First-principles data

When a Ga atom (bonded to 4 O; 3.69 Å from the defect) at an O vacancy (charge 0; the missing O was bonded to 1 In, 1 Ga and 1 Zn; nearest metals Ga at 1.5 Å, Zn at 1.7 Å, In at 2.1 Å, Ga at 2.8 Å and Ga at 3.3 Å) in InGaZnO₄ in a low-density amorphous state at 5.53 g/cm³ is calculated with HSE06 on r2SCAN geometries (remark: such values missed their lab check; a learned potential made the glass), the C_Q(⁷¹Ga) is -14.0 MHz.